PBEsol ΔSCF on r2SCAN+rVV10 geometries run on hydroxylated m-ZrO2(-111) at a bridging OH coverage of 4.5 nm⁻², surface Zr atom (bonded to 6 O, and to C of the adsorbate; 1.6 Å below the adsorbate-free surface's top heavy atom) beside intact adsorbed Pt(MeCp)Me3, coverage 0.75 per nm² (remark: its lab check passed, but had no case like this; less sure for a transition metal in a compound) finished: Zr 3d5/2 binding energy shift relative to the substrate peak = -0.28 eV